[r2SCAN+D3(BJ)] As3Ga3Y10 (P-62m, hexagonal), neutral point defect Ga_{Y} (8-fold site), cell size N_atoms = 32: electronic DOS in a window of about ±0.4 eV centered on the Fermi energy = 0.587 states/eV per atom
[PBEsol] TiMoC2 (R3m): electronic DOS in a window of about ±0.4 eV centered on the Fermi energy = 0.101 states/eV per atom